[PBEsol] cobalt platinum palladium silicide CoPt4Pd3Si8 (Pm, no. 6): calculated band gap Eg = 0.00 eV